First-principles data

- NbZr3C4 (Cmmm): r²SCAN density 6.86 g/cm^3, energy above the convex hull of competing phases 1 meV atom⁻¹, cohesive energy per atom 7.67 eV/atom, density of states at the Fermi energy 0.21 per eV per atom
- BeFe2 (I4/mcm): r²SCAN density 6.55 g/cm^3, energy above the convex hull of competing phases 57 meV atom⁻¹, cohesive energy per atom 4.44 eV/atom, density of states at the Fermi energy 0.50 per eV per atom
- Pb2Pd3Te (Cmcm): r²SCAN density 10.86 g/cm^3, energy above the convex hull of competing phases 34 meV atom⁻¹, cohesive energy per atom 3.71 eV/atom, density of states at the Fermi energy 0.44 per eV per atom
- Mg2CdTe3 (Cc): r²SCAN density 4.39 g/cm^3, energy above the convex hull of competing phases 2 meV atom⁻¹, cohesive energy per atom 2.78 eV/atom
- Sr3ScB3O9 (R-3): r²SCAN density 4.13 g/cm^3, energy above the convex hull of competing phases -22 meV atom⁻¹, cohesive energy per atom 6.53 eV/atom
- Ga2MgSiN4 (I-42m): r²SCAN density 4.69 g/cm^3, energy above the convex hull of competing phases 29 meV atom⁻¹, cohesive energy per atom 4.87 eV/atom
- antiperovskite Lu3AlC (Pm-3m): r²SCAN density 8.92 g/cm^3, energy above the convex hull of competing phases -109 meV atom⁻¹, cohesive energy per atom 5.42 eV/atom, density of states at the Fermi energy 0.09 per eV per atom
- FeTbO3 (R-3): r2SCAN+U density 7.08 g/cm^3, energy above the convex hull of competing phases 157 meV atom⁻¹; vs measured: FeTbO3 (orthorhombic perovskite, Pnma): density = 7.66 g/cm³